Crystal  Space group  Case  experiment  Method  Result
theta-Al2Cu  I4/mcm, no. 140  (100) plane strained biaxially by +1.2%  unstrained Al2Cu (Al2Cu type, I4/mcm): band gap = 0 eV (a metal, no gap)  HSE06  calculated band gap 0.00 eV
trigonal Hf3SSe2Te3  P3m1, no. 156  -  -  HSE06  calculated band gap 0.00 eV
TiC  P-6m2  -  -  GW (G0W0@PBE)  density of states N(E) averaged over approximately E_F ± 0.2 eV 0.165 states/eV per atom
tetragonal MgTiRh4Zn2  I-4m2, no. 119  -  -  optB86b-vdW  density of states N(E) averaged over approximately E_F ± 0.4 eV 0.419 states/eV per atom
rhombohedral SrGeF  R-3m, no. 166  [1-100]–[11-20] shear strain: +4.5%  -  PET-MAD-S 1.6 (machine-learned potential)  strain-induced change in total energy 5.292 meV per atom; shear component of the stress tensor 1.758 GPa
triclinic C8H14O6Te2  P-1, no. 2  -  -  B3LYP+SOC  calculated band gap 5.33 eV
CsHBr2  I4/mcm  -  -  SG4  bulk elastic modulus 9 GPa
orthorhombic Ti4MoGeSi2  Imm2, no. 44  (001) plane strained biaxially by +1.2%  -  HISS  density of states N(E) averaged over approximately E_F ± 0.2 eV 0.442 states/eV per atom; strain-induced change in total energy 2.631 meV per atom; average in-plane stress (tensile positive) 2.258 GPa
SrCaSnP2  Cmc21  -  -  PBEsol  calculated band gap 0.27 eV
monoclinic BaCaMn4As4  Pm, no. 6  (001) plane strained biaxially by +2%  -  PBEsol  distance from calcium to the furthest atom in its first coordination sphere 3.241 Å; strain along the (001) plane normal -1.165 %
tetragonal CaZn3In  I4mm, no. 107  (100) plane strained biaxially by +1%  -  MACE-MPA-0 (machine-learned potential)  strain-induced change in total energy 1.018 meV per atom; average in-plane stress (tensile positive) 0.752 GPa
rhombohedral vanadium(III) chloride (VCl3)  R-3, no. 148  -  -  HSE06  magnetization M 0.50 μB per atom
HfZrMoSe6  R3  -  -  optB88-vdW  density of states N(E) averaged over approximately E_F ± 0.2 eV 0.433 states/eV per atom; near-E_F spin polarization 59.02 %; maximum local spin moment 1.458 μB
tetragonal TiMo5Ge2  P-4m2, no. 115  under 12 GPa pressure  -  r2SCAN  ΔV/V -4.540 %
orthorhombic Mn4RhPdNi2  Cmmm, no. 65  under 10 GPa pressure  -  PBEsol  V/N 11.1 Å^3/atom
orthorhombic ordered Ti3Te0.5S0.5  Amm2, no. 38  Amm2 site ordering, fraction of unlike pairs = 0%  -  r2SCAN  V/N 16.8 Å^3/atom